First-principles data

the Si-O bond cleavage of Si(OH)₂F-OH by aqueous HF together with H₃PO₄ (3 further explicit waters, etchant at 1 mol/L, its parts already together, associative path) was studied in ωB97M-V/SMD//B3LYP-D4 (remark: this method missed its lab check), where its electronic energy of the third saddle point (Si-O breaking) relative to the separated-reactant limit equals -50.0 kJ/mol and its electronic energy change from the isolated reactants to the product complex equals -62.6 kJ/mol.
Within ωB97M-V/SMD//B3LYP-D4, F⁻-mediated hydrolysis of the Si–O linkage in the SiO₂ model compound Si(OSiH₃)₂F-OSiH₃ under aqueous conditions (3 further explicit waters, etchant at 1 mol/L, associative path) (remark: this method missed its lab check) is found to have a ΔEel for separated reactants → TS3 (2 H transferred) of -24.8 kJ/mol.